Calculated properties

SrOsO5 [P212121] | HSE06 hybrid DFT | calculated least direct gap: 2.95 eV
Rb2BaO2 [P-3m1] | HSE06 hybrid DFT | calculated least direct gap: 2.83 eV
LiTlO2 [R-3m] | r2SCAN+rVV10 | calculated least direct gap: 1.38 eV
monoclinic As2Se3 [P21/c] | HSE06 hybrid DFT | calculated least direct gap: 2.24 eV [experimental value: As2Se3 (phase not stated): smallest direct gap 2.0 eV (single crystal, 300 K, optical absorption)]